formula, system, method, remark, d_min(Hf–O) [Å], maximum Hf–O bond length [Å], d_min(Hf–F) [Å], maximum Hf–F bond length [Å], length of the Hf-C bond to the adsorbed species [Å]
monoclinic HfO2 with a fluorinated (001) face carrying bridging fluorine at an areal density of 7.6 nm⁻², "surface Hf atom (bonded to 4 O and 2 F, and to C of the adsorbate; 1.1 Å below the adsorbate-free surface's top heavy atom) beside intact adsorbed CO, areal coverage of 0.95 per square nanometer", r2SCAN+rVV10, "one of several forms of this termination; the surface is metastable, as it has a lower form", 1.94, 2.21, 2.10, 2.15, 2.51